Calculated properties

* hexagonal ZnSrSi in P6₃/mmc, geometry optimized at the r²SCAN level: LAK ballistic conductance per area (across the (0001) plane) 0.0385 ×10¹⁵ S/m², ballistic conductance per area (across the (10-10) plane) 0.0819 ×10¹⁵ S/m², ballistic conductance per area (across the (11-20) plane) 0.0821 ×10¹⁵ S/m², ballistic conductance per area (across the (10-11) plane) 0.0778 ×10¹⁵ S/m²
* the gas-phase dissociative ionization e⁻ + ReO2(NH2) → ReO2⁺ + NH2 + 2 e⁻: ωB97M-V//ωB97X-D3(BJ) (remark: not checked against measurements; a ground state's spin is unsure) thermochemical threshold energy at 0 K 14.06 eV